Calculated properties

HSE06 on r2SCAN geometries run on amorphous ternary oxide containing indium and gallium in a mole ratio of 2 to 1, Ga atom (bonded to 5 O; 3.79 Å from the defect) at an O vacancy (charge 0; the missing O was bonded to 4 In; nearest metals In at 1.8 Å, In at 1.9 Å, In at 2.4 Å, In at 2.5 Å and Ga at 3.5 Å) (remark: such values missed their lab check; a learned potential made the glass) finished: C_Q(⁷¹Ga) = 16.1 MHz